Computed values

Within r²SCAN+rVV10 with HSE06 band edges, Pbca HfO2(010) on Fm-3m Rb2TeCl6(100) is found to have a barrier height for holes going from HfO2 to Rb2TeCl6 of -0.270 eV and a barrier height for electrons going from Rb2TeCl6 to HfO2 of 2.66 eV.

the cubic PbSe(100)/cubic Si(100) heterojunction was studied in r²SCAN+rVV10 with HSE06 band edges, where its barrier height for holes going from PbSe to Si equals 0.239 eV and its barrier height for electrons going from Si to PbSe equals -0.566 eV.

Within r²SCAN+rVV10 with HSE06 band edges, the cuprite Cu2O(110)/tetragonal BaZrN2(001) heterojunction is found to have a barrier height for holes going from Cu2O to BaZrN2 of -0.361 eV and a barrier height for electrons going from BaZrN2 to Cu2O of -0.393 eV.

Within r²SCAN+rVV10 with HSE06 band edges, the half-Heusler ZrCoBi(110)/tetragonal AgInS2(101) heterojunction is found to have a barrier height for holes going from ZrCoBi to AgInS2 of 0.451 eV and a barrier height for electrons going from AgInS2 to ZrCoBi of 0.292 eV.

the cubic ZnSe(110)/tetragonal SrMoO4(001) heterojunction, fit 2 was studied in r²SCAN+rVV10 with HSE06 band edges, where its barrier height for holes going from ZnSe to SrMoO4 equals 2.84 eV and its barrier height for electrons going from SrMoO4 to ZnSe equals 0.000855 eV.

Within r²SCAN+rVV10 with HSE06 band edges, the cubic GaSb(110)/cubic HfO2(110) heterojunction is found to have a barrier height for holes going from GaSb to HfO2 of 3.43 eV and a barrier height for electrons going from HfO2 to GaSb of -1.38 eV.

the monoclinic MgGeO3(110)/rhombohedral YI3(0001) heterojunction was studied in r²SCAN+rVV10 with HSE06 band edges, where its barrier height for holes going from MgGeO3 to YI3 equals -1.03 eV and its barrier height for electrons going from YI3 to MgGeO3 equals 0.172 eV.

the cubic SrO(100)/cubic Gd2O3(110) heterojunction was studied in r²SCAN+rVV10 with HSE06 band edges (remark: 4f levels left out), where its barrier height for holes going from SrO to Gd2O3 equals 0.318 eV and its barrier height for electrons going from Gd2O3 to SrO equals -0.299 eV.

Within r²SCAN+rVV10 with HSE06 band edges, the cubic InP(100)/L-Mg2NF(001) heterojunction is found to have a barrier height for holes going from InP to Mg2NF of 0.982 eV and a barrier height for electrons going from Mg2NF to InP of -1.31 eV.

Within r²SCAN+rVV10 with HSE06 band edges, F-43m SiGe(110) on Pa-3 RuS2(100) is found to have a barrier height for holes going from SiGe to RuS2 of 1.44 eV and a barrier height for electrons going from RuS2 to SiGe of 0.698 eV.

the monoclinic Al2O3(100)/cubic Ge(100) heterojunction was studied in r²SCAN+rVV10 with HSE06 band edges, where its barrier height for holes going from Al2O3 to Ge equals -3.10 eV and its barrier height for electrons going from Ge to Al2O3 equals 2.87 eV. Experiment gives the interface of Ge with Al2O3 a conduction band offset of 2.1 eV (Al2O3's edge is the higher, film, oxide grown by ALD, internal photoemission).

Within r²SCAN+rVV10 with HSE06 band edges, the monoclinic As2Te3(001)/TiO2(112) (I4_1/amd) heterojunction is found to have a barrier height for holes going from As2Te3 to TiO2 of 3.27 eV and a barrier height for electrons going from TiO2 to As2Te3 of 0.341 eV.